When Mn replacing Al at the Σ = 11 (113)[11̄0] symmetrical tilt grain boundary in Cu3Au-type Al₃Sc (1.81 solute atoms per nm²) is calculated with r2SCAN, the shortest Mn-Al distance is 2.82 Å, the shortest Mn-Sc distance is 2.90 Å, the Bader charge of the Mn solute is -0.32 e, the expansion normal to the boundary, relative to the clean one is 0.00 Å and the magnetic moment of the Mn solute is 3.84 μB.